Computed values

We ran SevenNet-0 (machine-learned potential) on Pb₂ZnSTe₂ (I4/mmm) and found that its frequency of the lowest Γ-point optical mode (negative values denote imaginary frequencies) is -144.6 1/cm.

We ran HSE06 hybrid DFT on Sc₃TiO (Pm-3m) (remark: not the ground state) and found that its frequency of the lowest Γ-point optical mode (negative values denote imaginary frequencies) is 204.6 1/cm.

We ran MACE-MPA-0 (machine-learned potential) on V₃Fe₄Ga (Pmmm) and found that its frequency of the lowest Γ-point optical mode (negative values denote imaginary frequencies) is 108.6 1/cm.

We ran DFT (PBEsol) on Mn2FePb (P4/mmm) and found that its frequency of the lowest Γ-point optical mode (negative values denote imaginary frequencies) is 116.1 1/cm.

When LaSm₅IrSe₂ (Amm2) is calculated with MACE-MPA-0 (machine-learned potential), the frequency of the lowest Γ-point optical mode (negative values denote imaginary frequencies) is 24.06 1/cm.

When CoPt₂Cu₂Al (Fmm2) is calculated with EAM (force field) (remark: doubtful: it relaxed to a cell whose proportions differ from the given one's by over 8%), the frequency of the lowest Γ-point optical mode (negative values denote imaginary frequencies) is 27.92 1/cm.

When Rb₂Sb₂TeSe₃ (P1) is calculated with DFT (PBEsol), the frequency of the lowest Γ-point optical mode (negative values denote imaginary frequencies) is 27.56 1/cm.

When Hf₂Pd₂SiGe₃ (Amm2) is calculated with PET-OMat-S (machine-learned potential), the frequency of the lowest Γ-point optical mode (negative values denote imaginary frequencies) is 31.13 1/cm.

We ran SG4 on Hf2SnGeO8 (Cmmm) and found that its frequency of the lowest Γ-point optical mode (negative values denote imaginary frequencies) is 80.68 1/cm.

We ran DFT (PBEsol) on InAl5NAs5 (Pmm2) and found that its frequency of the lowest Γ-point optical mode (negative values denote imaginary frequencies) is 51.47 1/cm.

We ran PET-OMat-S (machine-learned potential) on CsInTe (Cmcm) and found that its frequency of the lowest Γ-point optical mode (negative values denote imaginary frequencies) is 33.77 1/cm.

When Ti₃Pb (Pm-3m) is calculated with PET-OMat-S (machine-learned potential), the frequency of the lowest Γ-point optical mode (negative values denote imaginary frequencies) is 129.0 1/cm.